First-principles data

bare Ru(0001) against amorphous Si3N4 having 4.3 NH2 and 4.3 NH sites per nm², initial uptake of tris(acetylacetonato)iridium with no inhibitor, gas-phase precursor at a pressure of 10 Pa by transition-state theory on rev-vdW-DF2//r2SCAN+rVV10 (no better than guessing on published processes) (remark: this method missed its lab check on sticking probabilities; first steps on ideal surfaces, not a film's selectivity; one patch of a glass that a learned potential made; the slab has a lower form; this approach missed its lab check on selectivity; uptake on Ru(0001) may be too high) → log10 of the uptake rate on Ru(0001) over that on Si3N4 (150 °C) 18.0, log10 of the uptake rate on Ru(0001) over that on Si3N4 (250 °C) 15.9, log10 of the uptake rate on Ru(0001) over that on Si3N4 (350 °C) 14.5